First-principles data

With MS-PBEl, we obtain for Rh₃Bi₂S₂ [#199] a DOS within ~0.4 eV of E_F of 0.490 states/eV per atom.
With HISS, we obtain for a (100)-oriented LaCu₂GaGe surface [#129] (8.4 Å thick) (remark: doubtful: it includes the strain energy of another functional's geometry) a surface energy of 1.41 J m⁻².
With PBEsol, we obtain for neutral antisite Ru on the Mo sublattice in Nb₂MoRu [#123] (32-atom supercell, referenced to the pure elements) a defect formation energy of 0.02 eV.
With LDA, we obtain for Ta substituting for Cu in Cu [Fm-3m] (1 in 27) a DOS within ~0.4 eV of E_F of 0.440 states/eV per atom.
With rSCAN, we obtain for Hf₆GaSb₂ [#189] a DOS within ~0.4 eV of E_F of 0.354 states/eV per atom.
Calculations on S-site Cl (2-fold site) in RbFeS₂ [#12] (sublattice concentration 1/20) with PBEsol yield a theoretical max. energy gap near E_F of 0.518 eV and a theoretical energy of the lowest unoccupied state relative to the highest occupied state of 0.000 eV.
With PBEsol, we obtain for Rh substituting for Sb in Cu3SbSe4 [I-42m] (1 in 4) a DOS within ~0.4 eV of E_F of 0.423 states/eV per atom.
With AK13, we obtain for Li35CoO36 [R-3m] a largest single-site spin moment (m_max) of 1.947 μ_B.
Calculations on a (110)-oriented ScPdAuZn surface [#216] (6.8 Å thick) with r²SCAN+D3(BJ) (remark: doubtful: the k-mesh, or the interpolation on it, may be too coarse) yield a DOS within ~0.2 eV of E_F of 0.589 states/eV per atom.
Calculations on LuCuO₃ [#62] with mBEEF yield a theoretical max. energy gap near E_F of 0.507 eV and a theoretical energy of the lowest unoccupied state relative to the highest occupied state of 0.507 eV.
With SOGGA, we obtain for the (001) surface of Ta2Mo5 [I4/mmm] (11.1 Å film) a workfunction of 3.96 eV.
Calculations on a (101̄0)-oriented Zr₃RhNi₂Ga₃ surface [#189] (17.9 Å thick) with MACE-MPA-0 (machine-learned potential) yield a surface energy of 1.93 J m⁻².
Calculations on a (100)-oriented PdTl₂Br₂Cl₄ surface [#139] (13.9 Å thick) with r2SCAN yield a surface energy of 0.12 J m⁻².
Calculations on Cu₂CrSnS₄ [#111] with MACE-MPA-0 (machine-learned potential) yield an atomic volume of 20.7 Å³ per atom.
Calculations on neutral N at an interstitial site in Mg₂AuAg [#123] (calculated in a cell of 32 atoms) with r2SCAN yield a largest host-atom relaxation distance of 0.513 Å.
Calculations on V substituting for Al in zinc-blende AlP [F-43m] (1 in 27) with PET-OMat-S (machine-learned potential) yield a substitution energy of 1.71 eV.
With optPBE-vdW, we obtain for W₅As₄ [#87] (remark: doubtful: it includes the strain energy of another functional's geometry) a heat of formation of 0.04 eV/atom.
With r2SCAN, we obtain for a (110)-oriented Rb₃O₄F surface [#139] (11.4 Å thick) a surface energy of 0.17 J m⁻².
With HSE06, we obtain for a neutral Zr vacancy defect in Zr₂V₃Ir [#194] (calculated in a cell of 36 atoms) a DOS within ~0.4 eV of E_F of 0.764 states/eV per atom.
With r2SCAN, we obtain for a (001)-oriented SrRuPb₂O₆ surface [#14] (12.4 Å thick) a DOS within ~0.2 eV of E_F of 0.233 states/eV per atom, a spin polarisation in the vicinity of the Fermi level of 72.17 % and a largest single-site spin moment (m_max) of 1.752 μ_B.
Calculations on B substituting for C (site 3 of 5) in Nb2Si3C5 [P3m1] (1 in 20) with r2SCAN yield a DOS within ~0.4 eV of E_F of 0.319 states/eV per atom.
With optB88-vdW, we obtain for As-site Se in CdSnPAs [#24] (sublattice concentration 1/8) a theoretical energy of the lowest unoccupied state relative to the highest occupied state of 0.000 eV.
Calculations on neutral antisite Ti on the Hf sublattice (site 1 of 4) in ordered Hf₀.₈₇₅Ti₀.₁₂₅C [#12] (32-atom supercell, referenced to the pure elements) with r2SCAN yield a defect formation energy of 0.50 eV.
With PBEsol, we obtain for a neutral native F interstitial in HgMnF₆ [#148] (calculated in a cell of 32 atoms) a net μ_spin per cell of 13 μ_B and a largest single-site spin moment (m_max) of 2.473 μ_B.
With r²SCAN+rVV10, we obtain for Mn-site Fe in FrMnF₃ [#221] (sublattice concentration 1/6) (remark: doubtful) a theoretical max. energy gap near E_F of 1.590 eV.
With GW (G0W0@HSE06), we obtain for Sn₂S₃ [#148] a theoretical band gap E_g of 1.14 eV. When Sn2S3 (Pnma) is measured, the band gap is 1.09 eV.
With r2SCAN, we obtain for LuCuZnAs₂ [#156] a theoretical band gap E_g of 0.26 eV.
Calculations on neutral antisite S on the Se sublattice (site 6 of 7) in ordered Mg₀.₁₂₅Cd₀.₈₇₅S₀.₁₂₅Se₀.₈₇₅ [#156] (calculated in a cell of 48 atoms) with MN15 yield a theoretical max. energy gap near E_F of 2.789 eV and a theoretical energy of the lowest unoccupied state relative to the highest occupied state of 2.789 eV.
With HSE06, we obtain for Mg₂ScCu [#99] a heat of formation of -0.12 eV/atom.
With HSE06, we obtain for the (100) surface of BaMg2As2 [I4/mmm] (17.2 Å film) an E_vac − E_CBM of 3.14 eV.
Calculations on the (110) surface of BeZnTe2 [I-42d] (6.2 Å film) with HSE06 yield an average nearest-neighbour interatomic distance of 2.439 Å, a slab thickness d between the centres of the outermost atoms of 4.690 Å and a minimum nearest-neighbour distance of 2.360 Å.
With HISS, we obtain for Sc₂Te₃ [#148] a theoretical band gap E_g of 1.28 eV.